Calculated properties

Si3N4/Al0.25Ga0.75N system (polar Al0.25Ga0.75N orientations), N dangling bond (backed by two Si and one Ga) (charge -1; 1.1 Å into the amorphous Si3N4 from the interface at the metal face (0001) of Al0.25Ga0.75N; nearest its centre are N at 0.0 Å, Si at 1.7 Å and Si at 1.7 Å) in a stack; PBEsol on HSE06 geometries (remark: atoms' shifts narrowly missed their lab check; one small model of the interface); change in initial-state N 1s binding energy caused by the defect at one atom 3.3 Å from its centre -0.42 eV